DFT results

Q: What does DFT (r2SCAN) give for CrV3Ti2 [R-3m, #166]?
A: The interband ε2 (0.5 eV) is 72, the interband ε2 (0.75 eV) is 49, the interband ε2 (1 eV) is 35, the interband ε2 (1.25 eV) is 35, the interband ε2 (1.5 eV) is 36 and the interband ε2 (2 eV) is 34.

Q: What does DFT (r2SCAN) give for Sr2Pd4AuGa3 [P-4m2]?
A: The interband ε2 (3 eV) is 7.1 and the interband ε2 (5 eV) is 4.3.

Q: What does DFT (r2SCAN) give for HoCuIn [P-62m]?
A: The interband ε2 (3 eV) is 13 and the interband ε2 (5 eV) is 6.2.

Q: What does DFT (r2SCAN) give for Zr2MgC [P6_3/mmc, #194]?
A: The interband ε2 (0.5 eV) is 31, the interband ε2 (0.75 eV) is 20, the interband ε2 (1 eV) is 23, the interband ε2 (1.25 eV) is 25, the interband ε2 (1.5 eV) is 16 and the interband ε2 (2 eV) is 9.3.

Q: What does DFT (r2SCAN) give for HoNi4Au [F-43m]?
A: The interband ε2 (3 eV) is 8.1 and the interband ε2 (5 eV) is 6.3.

Q: What does DFT (r2SCAN) give for Rh2NiSc3 [P4/mmm, #123]?
A: The interband ε2 (3 eV) is 7.8 and the interband ε2 (5 eV) is 12.

Task: estimate the DFT (r2SCAN) result for ZnAu3Mg5 [P6_3/mcm, #193].
Answer: interband ε2 (0.5 eV) 132, interband ε2 (0.75 eV) 84, interband ε2 (1 eV) 59, interband ε2 (1.25 eV) 39, interband ε2 (1.5 eV) 27 and interband ε2 (2 eV) 13

Q: What does DFT (r2SCAN) give for SnGa2Sr3Si [Imm2, #44]?
A: The interband ε2 (3 eV) is 13 and the interband ε2 (5 eV) is 6.5.

Task: estimate the DFT (r2SCAN) result for SnPt6Mg5 [Cmmm, #65].
Answer: interband ε2 (0.5 eV) 51, interband ε2 (0.75 eV) 33, interband ε2 (1 eV) 24, interband ε2 (1.25 eV) 20, interband ε2 (1.5 eV) 16 and interband ε2 (2 eV) 13

Q: What does DFT (r2SCAN) give for Ni2CaSi3 [Cmcm, #63]?
A: The interband ε2 (3 eV) is 14 and the interband ε2 (5 eV) is 9.1.

Q: What does DFT (r2SCAN) give for Cu2C2N3H2Cl2 [Imma]?
A: The interband ε2 (0.5 eV) is 13, the interband ε2 (0.75 eV) is 1.9, the interband ε2 (1 eV) is 1.8, the interband ε2 (1.25 eV) is 2.0, the interband ε2 (1.5 eV) is 0.62 and the interband ε2 (2 eV) is 0.05.

Q: What does DFT (r2SCAN) give for SnIn5Ca2 [Pbam, #55]?
A: The interband ε2 (0.5 eV) is 85, the interband ε2 (0.75 eV) is 44, the interband ε2 (1 eV) is 61, the interband ε2 (1.25 eV) is 42, the interband ε2 (1.5 eV) is 27 and the interband ε2 (2 eV) is 15.